Calculated properties

r²SCAN+rVV10 gives an N atom (in C6H18HfN3; bonded to 2 C and Hf; one of 3 alike) of the adsorbed product of the step N-H* + Hf(NMe2)4 → N-Hf(NMe2)3* + HNMe2 on GaN(101̄0) with coadsorbed NH₂ and H, one on each first-layer Ga and N atom, respectively (adsorbed at a surface density of 1.01 × 10¹⁴ per cm²) (remark: the product may have lower forms) a shortest bond length N-C of 1.45 Å, a longest bond length N-C of 1.46 Å, a bond length N-Hf of 2.12 Å and a height above the adsorbate-free surface's top heavy atom of 1.9 Å.
DD-r²SCAN gives the Sc_Hf-Cuᵢ complex in monoclinic HfO₂ [P2₁/c] (total magnetic moment 1 μB for q = -1 and 0 μB for q = -2) (remark: one charge is never the lowest (negative U); the host also self-traps holes; such values missed their lab check) a vertical emission energy if radiative (hole capture at charge -2) of 4.41 eV and a vertical photoionization energy (hole release from charge -1) of 6.40 eV.
r²SCAN predicts that an O atom (bonded to 2 Ga and 1 Zn at 1.84 to 1.93 Å) in amorphous Ga-Zn oxide (Ga:Zn = 1:2) (defect-free, quenched sample 6) (remark: such values missed their lab check; a learned potential made the glass) has a quadrupole coupling C_Q of ¹⁷O of 5.78 MHz and a field-gradient asymmetry η of 0.57.
DD-PBE0 gives an O vacancy holding one H in amorphous In-Hf oxide (In:Hf = 5:1) (mean over sites, Fermi level at the conduction band minimum, against ½O2 and ½H2) (remark: a learned potential made the glass; not checked against measurements; some of its traps are shallow in r2SCAN, and may ionise in a larger cell) a formation energy (charge -1) of 4.13 eV.
rev-vdW-DF2 gives the MoSi₂(110) surface step SiBr₃Cl(a) → SiBr₂Cl(a) + Br(a) (tetragonal phase, Mo/Si-terminated) (remark: the barrier may be too low, as DFT didn't follow the whole path) a Si-Br distance in the transition state (breaking bond) of 3.77 Å, a magnitude of the transition state's imaginary frequency (rigid slab) of 19 cm-1, a net Bader charge on the adsorbate in the transition state of -0.93 e and a zero-point correction to the forward barrier of 0.00 eV.
r²SCAN predicts that an O atom (bonded to 3 In at 2.03 to 2.10 Å) in non-crystalline In–Ga–Zn oxide with [In]:[Ga]:[Zn] = 3:1:1 (defect-free, melt-quenched sample 8) (remark: such values missed their lab check; a learned potential made the glass) has a quadrupole coupling C_Q of ¹⁷O of 4.23 MHz and a field-gradient asymmetry η of 0.28.
harmonic transition-state theory on optB88-vdW//rev-vdW-DF2 gives the reaction Si2Cl6* → 2 SiCl3* on Co/Si-terminated CoSi(100) precovered with 2.6 acac per nm² (1.56 nm² cell, acac: acetylacetonate) (remark: the same calculation in rev-vdW-DF2 missed its lab check on clean surfaces' barriers; a lower path, on which other bonds change too, may exist; may be too fast, as any rise to the separated fragments isn't counted) a log10 of the forward rate constant in s⁻¹ (200 °C) of -11.4, a log10 of the forward rate constant in s⁻¹ (300 °C) of -7.4, a log10 of the forward rate constant in s⁻¹ (400 °C) of -4.6 and a log10 of the reaction probability per collision from the gas (300 °C, if the layer doesn't block it) of -18.2.
harmonic transition-state theory on RPBE//rev-vdW-DF2 predicts that the reaction Al(CH3)3* → Al(CH3)2* + CH3* on Al-terminated Al3Ti(110) precovered with 17.1 Al per nm² (1.4 nm² cell) (remark: the surface itself rearranges) has a log10 of the backward rate constant in s⁻¹ (300 °C, per site at unit coverages) of 9.3 and a log10 of the reaction probability per collision from the gas (300 °C) of -7.1.
GGA-PBEsol predicts that the band of the Ge-C stretch of CH3 bonded to Ge (one mode per cell) at the reacting site after the step SiH3CH3(g) → SiH3* + CH3* (at the two atoms of one dimer (bare Ge and bare Ge)) on H/Si(001)-(2×1) (fully covered apart from the reacting sites) (simulation cell of 2.4 nm²) (remark: not checked against measurements; the product may have lower forms; rough, from few k-points) has an infrared intensity (per cell, summed over both in-plane directions) of 5.4 km/mol.
r²SCAN gives an O atom (bonded to 1 In and 2 Zn; to 1 In and 3 Zn without the defect; 3.12 Å from the defect) at an O vacancy holding one H (charge -1; as H on metal; the missing O was bonded to 2 In and 2 Zn; nearest metals In at 1.4 Å, In at 2.3 Å, Zn at 2.4 Å, Zn at 3.1 Å and Zn at 3.1 Å) in amorphous In-Ga-Zn oxide (In:Ga:Zn = 2:1:3) (remark: such values missed their lab check; a learned potential made the glass; it may ionize in a larger cell; metals trap two of the electrons, and in HSE06 such forms are almost never as stable as charge +1) a quadrupole coupling C_Q of ¹⁷O of 4.81 MHz and a field-gradient asymmetry η of 0.39.
DD-r²SCAN predicts that the F_O-Hᵢ complex in alpha-Al₂O₃ (spin-polarized, total moment 0 μB at charge state +2 and 1 μB at charge state +1, not the lowest-energy structure but a metastable one at charge state +2) (remark: one charge is never the lowest (negative U); the pair isn't bound at some charges; one vibration describes it poorly; from an extrapolated curve; such values missed their lab check) has a Huang Rhys factor (charge +1, from the geometry of charge +2) of 61.
HSE predicts that interstitial H near the Al₂O₃/In-terminated InAs(001) interface (2.1 Å into the InAs from interface 2, the lower cation-terminated (001) face of InAs against Al2O3, bonded to 1 As at charge +1, bonded to 1 In at charge -1, Fermi level at the VBM of InAs, against H2 molecules) (remark: one site in one model; includes a wider rearrangement of the stack; a charge may be bound only by the small cell; not checked against measurements) has a formation energy (charge 0) of 0.84 eV.
r²SCAN predicts that O on P's site next to P on In's site in zinc-blende InP [F-43m] (charge +1, C3v symmetry, local vibrational mode: the 6th highest of 7 found about its light atoms, in a phonon gap) (remark: its lab check passed, but had no case like this; further local modes may be missing) has a harmonic wavenumber of 203 cm-1.
PBE0-D3(BJ) on r²SCAN+rVV10 geometries predicts that one N2 molecule in amorphous-phase MgAl₂O₄ (min.-energy site, 1 cell, d(center–nearest atom) = 2.42 Å in pristine glass, min. contact d(N···Al) = 1.97 Å) (remark: not checked against measurements; a learned potential made the glass; the gas is partly an ion, which semilocal DFT favours) has a solution energy (from the free gas, negative if bound) of 2.04 eV.
r²SCAN predicts that an interstitial Ge defect in the near-interface region of a HfO₂/SiO₂/Si₀.₇₅Ge₀.₂₅(001) stack with the Si₀.₇₅Ge₀.₂₅ strained to match Si (7.0 Å into the Si0.75Ge0.25 from interface 4, the lower (001) face of Si0.75Ge0.25 against SiO2, bonded to 2 Ge + 4 Si at charge +2, bonded to 3 Si at charge -2) (remark: one site in one model; a metastable level in HSE06; the same calculation in HSE06 missed its lab check) has a transition level above valence band of Si0.75Ge0.25 (+2/+1) of 0.31 eV.
rev-vdW-DF2 predicts that the band of the skeletal bend at N bonded to two C and Si (mixed with the skeletal bend at SiH2 bonded to N and O; N-Si stretch of SiH2 bonded to N and O; the 2nd highest in wavenumber of 3 such; one mode per cell) at the reacting site before the step O-SiH2(NEt2)* + H2O → O-SiH2(OH)* + HNEt2 (earlier: SiH2(NEt2)2 binds at O-H and loses NEt2 as HNEt2) on amorphous InGaZnO₄ with 6.9 OH/nm² (simulation cell of 1.2 nm²) (remark: not checked against measurements; one small patch, and a learned potential made the glass) has an infrared intensity (per cell, field normal to the surface) of 0.0 km/mol.